Within PBE0, the (10-11) face of ilmenite-type KSbO3 (18.2 Å film) is found to have an electron affinity of 1.26 eV. A 2D sheet of ordered Sn0.5Ge0.5Se [Pmc2_1] (3 layers) was studied in LDA (remark: doubtful), where its valence band maximum below the vacuum level equals 5.02 eV. Within PBE, C substituting for N in Ti2NBr [P-6m2] (under -1% of biaxial strain in the (0001) plane (on the ordered crystal's own axes), 1 in 9) (remark: doubtful: it includes the strain energy of another functional's geometry) is found to have a substitution energy E_sub of 1.69 eV. K substituting for Ba in BaAlBO3F2 [P-62c] (1 in 6) was studied in PBEsol, where its total spin magnetic moment of the cell equals 1 Bohr magnetons and its maximum site-projected spin moment equals 0.043 Bohr magnetons.